Simulation summary

compound  space group  case  theory  remark  result  experiment
pyrite-type MgSe2  -  -  DD-PBE0  -  theoretical band-gap energy 2.55 eV  -
Bi2SnTe4  R-3m, No. 166  -  rVV10  -  formation energy per atom -0.25 eV/atom  formation enthalpy = -170.5 kJ/mol (298 K, EMF)
La2FeAlO6  I4/m  -1.5% biaxial strain in the (001) plane  r2SCAN  not the ground state; without LO-TO splitting  highest phonon wavenumber at q = 0 (without LO–TO splitting) 755 1/cm  -
LaZn2GaGe  Imm2  -  PBEsol  -  formation energy per atom -0.50 eV/atom  -
Cd2GeO4  I-42m  -  r²SCAN+D3(BJ)-ATM  -  formation energy per atom -1.50 eV/atom  -
MoW2C2Si  Amm2, No. 38  -  PBEsol  -  volume 12.0 Å³ per atom  -
TiWS2Se2  P-6m2, No. 187  lattice fixed to that of WNbS2Se2  GFN1-xTB (tight binding)  -  lowest zone-center optical phonon frequency (negative if imaginary) 17.79 1/cm  -
6H-CdI2  P3m1  -  LDA  -  lowest zone-center optical phonon frequency (negative if imaginary) 14.50 1/cm  -
SnSb2S2Te2  R3m, No. 160  -  r²SCAN+rVV10  -  lattice parameter along the a axis 4.142 Å; lattice constant c 39.99 Å; ρ_calc 5.715 g/cc; ⟨dNN⟩ 2.876 Å; shortest Sn–neighbor distance in the first coordination shell 2.920 Å; largest Sn–ligand distance in the first coordination shell 3.227 Å  -
W2GeSi3  P4/nmm, No. 129  -  r2SCAN  -  intrinsic resistivity at 300 K 13.4 μΩ-cm  -
Si4GeSn3  R3m, No. 160  biaxially strained by -2% in the (0001) plane  PET-OMAD-S (machine-learned potential)  -  E_strained − E_unstrained 6.631 meV per atom; mean in-plane normal stress in the tension-positive convention -2.159 GPa  -
Al2GaIn3P2As4  P1, No. 1  -  LDA  -  formation energy per atom -0.34 eV/atom  -
t-Se  -  -  HSE06+D3  -  lowest zone-center optical phonon frequency (negative if imaginary) 86.89 1/cm  -
TaVPd2Al2  P-4m2  -  LDA  -  stiffness matrix element C44 72.58 GPa; νH 0.332; longitudinal sound velocity vl (polycrystalline) 5.477 km s⁻¹; polycrystalline transverse sound velocity 2.749 km s⁻¹; elastic Debye temperature θD 358.9 K  -
La2AsO2  I4/mmm, No. 139  -  WC  -  DOS near EF (about ±0.2 eV) 0.215 states/eV per atom  -
TaNbCSn  P-3m1, No. 164  -  rev-vdW-DF2  doubtful: it includes the strain energy of another functional's geometry  formation energy per atom -0.39 eV/atom  -